Calculated properties

Within r2SCAN+rVV10, the hafnium arsenide Hf3As4 in I-43d is found to have an area-weighted mean surface energy from the Wulff construction of 1.15 J m⁻², a flatness of the Wulff polyhedron of 1, an elongation of the equilibrium crystal shape of 1, a Wulff crystal sphericity of 0.981 and an E_f of a 5 nm nanoparticle of -0.765 eV/atom. The (11-1) surface plane of AsBe2Ge2P3 in C2 was studied in r2SCAN, where its surface formation energy equals 1.06 J m⁻². The (11-20) surface plane of palladium telluride Pd6Te in R-3m was studied in r2SCAN+rVV10, where its E_vac − EF equals 4.98 eV. Within r2SCAN+rVV10, Na2OSb2Ti2 in I4/mmm is found to have an elongation of the equilibrium crystal shape of 1, a flatness of the Wulff polyhedron of 2.37, a percentage of total facet area from the dominant form in the equilibrium morphology of 50 %, an area-weighted mean surface energy from the Wulff construction of 0.609 J m⁻², an E_f of a 5 nm nanoparticle of -1.151 eV/atom and a Wulff crystal sphericity of 0.82.